Computed values

Formula, Symmetry, Functional, Length of lattice vector a [Å], Cell length c [Å], ρ [g/cc]
Ba2Pt, R-3m, GGA-PBEsol, 4.513, 21.66, 6.126